Computed values

bare Si(111), with adatoms and rest atoms (2×2), surface Si atom (bonded to 3 Si, and to F of the adsorbate; 0.3 Å above the adsorbate-free surface's top heavy atom) beside reacted HF (split into F (on Si) and H (on Si)), coverage 0.65 per nm² by r²SCAN+rVV10 (remark: the real surface's full reconstruction is left out; other products may be lower) → shortest Si–Si bond length 2.49 angstrom, maximum Si–Si bond length 2.50 angstrom, Si–F bond length to the adsorbate 1.60 angstrom